First-principles data

FeNb₂O₆ (C2/m, no. 12), (001) slab, 17.9 Å film by HISS (remark: doubtful: it includes the strain energy of another functional's geometry) => surface energy 1.13 J/m2
IrGa2O6 (Pnnm), (100) surface, 9.0 Å film by DFT-HSE06 (remark: doubtful: it includes the strain energy of another functional's geometry) => surface energy 0.70 J/m2
YAgSe2 (P-3m1), (10-10) surface, 13.9 Å film by HISS (remark: doubtful: it includes the strain energy of another functional's geometry) => surface energy 0.60 J/m2
Ca3Sn (P63/mmc), (0001) surface, 11.1 Å film by DFT-r2SCAN => surface energy 0.72 J/m2
Ba₂SrSeO₆ (Fm-3m, no. 225), (110) slab, 8.8 Å film by PET-OMat-S+D3(BJ) (machine-learned potential) => surface energy 1.34 J/m2
UPt (R-3m, no. 166), (11-20) slab, 5.7 Å film by DFT-r2SCAN (remark: doubtful) => surface energy 1.09 J/m2
CaLaNiCu (Amm2, no. 38), (010) slab, 5.9 Å film by MS0 (remark: doubtful: it includes the strain energy of another functional's geometry) => surface energy 0.99 J/m2
Ni3Cu2Ga (Cmmm), (100) surface, 3.7 Å film by DFT-r2SCAN => surface energy 2.03 J/m2